First-principles data

We ran revTPSS on CoPdB2 (Amm2, no. 38) (remark: doubtful: it includes the strain energy of another functional's geometry) and found that its formation energy is -0.2 eV per atom.
When PbHfO3 (Cm) is calculated with r²SCAN, the formation energy is -2.8 eV per atom.
We ran GAM on NiPdIn2 (P4/mmm) and found that its density of states within about 0.4 eV of the Fermi level is 0.450 states/eV per atom and its energy of mixing from PdIn and NiIn in the Pm-3m structure is 27.44 meV/atom.
When Pt2CuIn (P4/mmm, no. 123) is calculated with PET-OMat-S (machine-learned potential), the volume is 16 Å³ per atom.
When Sc4La (I4/m, no. 87) is calculated with GGA-PBEsol, the elastic constant C33 is 58.75 GPa, the elastic constant C44 is 41.01 GPa, the Drude plasma energy (mean over directions) is 2.816 eV, the resistivity times mean free path, ρλ (mean over directions) is 14.94 10⁻¹⁶ Ω m², the resistivity times mean free path, ρλ (in the basal plane) is 15.77 10⁻¹⁶ Ω m² and the Poisson's ratio (Hill average) is 0.302.
When Sr4SbTe2Cl (I4/mmm, no. 139) is calculated with HSE, the formation energy is -1.8 eV per atom.
We ran HSE on copper(I) perrhenate (I-4, no. 82) and found that its calculated smallest direct gap is 3.136 eV.
We ran r²SCAN on In4BAs2PSb2 (Cm, no. 8) (ε_biax = -1.6% in the (001) plane) and found that its longest distance from In to its first shell of neighbours is 2.835 Å and its strain normal to the (001) plane is 1.237 %.
We ran SG4 on FrRbSeS3 (Cm, no. 8) and found that its volume is 31 Å³ per atom.
When CaZn2As2 (P-3m1, no. 164) (biaxially strained by -3% in the (0001) plane, cell otherwise fixed) is calculated with LDA, the hole mass (harmonic mean over directions) is 0.149 m_e.
When Sc2CS (R3m, no. 160) is calculated with TASK, the electron effective mass is 0.35 electron masses.
When Mn2GeSe4 (Cmmm) is calculated with r2SCAN+rVV10 (remark: not the ground state), the density of states within about 0.2 eV of the Fermi level is 0.226 states/eV per atom and the largest spin moment on one atom is 4.330 μB.
We ran r²SCAN on Na2LiRhCl6 (R3, no. 146) (+1.6% [0001] uniaxial strain) and found that its energy relative to the unstrained cell is 0.376 meV/atom and its uniaxial stress, positive in tension is 0.320 GPa.
When Mg2AgInSe4 (I-42m, no. 121) is calculated with MS-B86bl, the volume is 28 Å³ per atom.
We ran PET-MAD-S 1.6 (machine-learned potential) on Nb3Mo5 (Fmmm, no. 69) and found that its shear modulus (Hill average) is 69.66 GPa, its Young's modulus (Hill average) is 181.9 GPa, its Poisson's ratio (Hill average) is 0.306, its longitudinal speed of sound in a polycrystal is 5.108 km/s, its transverse speed of sound in a polycrystal is 2.703 km/s and its elastic Debye temperature is 353.2 K.
We ran r²SCAN on Rb2LiIrO6 (Fm-3m, no. 225) (remark: doubtful) and found that its hole mass (harmonic mean over directions) is 2.575 m_e.